r2SCAN+rVV10 predicts that AsSe₄Sn₅ [I4/m, tetragonal] has an elastic modulus c11 of 115 GPa, an elastic modulus c12 of 30.9 GPa, an elastic modulus c13 of 20.8 GPa, an elastic modulus c33 of 140 GPa, an elastic modulus c44 of 14.2 GPa and an elastic modulus c66 of 31.7 GPa.
r2SCAN+rVV10 shifted to the HSE06 gap gives Cl₆TeTl₂ [Fm3̄m, cubic] a refractive index in the long-wavelength limit of 2.22, an ε∞ of 4.91, a real part of the complex refractive index at 589 nm of 2.34, a constringence of 12, a lowest photon energy with direct absorption coefficient α_dir ≥ 1 μm⁻¹ of 3.36 eV and a theoretical E_onset − Eg of 0.26 eV.
r²SCAN predicts that ScTi₂ [Cmcm, orthorhombic] has a product of resistivity and electron mean free path along the least favourable axis of 81.4 ×10⁻¹⁶ Ω m².
r²SCAN gives Li₂N₄PuU [I4̄m2, tetragonal] an electron eff. mass (ab plane) of 6.6 m_0 and an electron effective mass along c of 17 m_0.
r2SCAN shifted to the HSE06 gap gives double perovskite NdO₆SbSr₂ (remark: 4f levels left out) a lowest photon energy with direct absorption coefficient α_dir ≥ 1 μm⁻¹ of 6.02 eV, a theoretical E_onset − Eg of 0.47 eV, a lowest photon energy with direct absorption coefficient α_dir ≥ 10 μm⁻¹ of 6.34 eV, a coefficient of direct absorption for 589 nm light of 0.00 per μm and a photovoltaic efficiency limit of a 0.5 μm film from direct optical transitions of 0.0 %.
r²SCAN predicts that AuMnNi [Cmcm, orthorhombic] has a net magnetic moment μ of 0.00 μ_B/atom.
r²SCAN gives InSiY₂ [P2₁/m, monoclinic] an average interband contribution to Im(ε) in the 800–2500 nm range of 18.
r²SCAN gives CuLa [Cmcm, orthorhombic] an avg. Bader charge (La) of 1.11 e and an avg. Bader charge (Cu) of -1.11 e.
r²SCAN predicts that LaAgAsF [P4/nmm] has a B0 of 92 GPa.
r²SCAN predicts that O₇P₂PbZn [P2₁/c, monoclinic] has an effective mass of electrons of 1.10 m_0.
r²SCAN gives Si₄Ti₂W₃ [P2₁/c, monoclinic] a plasma frequency of 3.25 eV, a square root of the mean-square Fermi velocity of 3.18 ×10⁵ m/s, a λ × ρ0 of 15.8 ×10⁻¹⁶ Ω m², a lowest plasma frequency ωp of 3.12 eV, a maximum Drude plasma frequency of 3.46 eV and a best-axis ρλ of 14.6 ×10⁻¹⁶ Ω m².
r²SCAN predicts that YPtAu [I4mm] has an unscreened Drude plasma energy of 4.19 eV, a lowest principal unscreened plasma frequency of 3.70 eV, a lowest-energy plasmon of 11.41 eV, a −ε1/ε2 at 633 nm of 0.17, a solar absorptance of an opaque sample of 49 % and a VLT (10 nm film) of 35 %.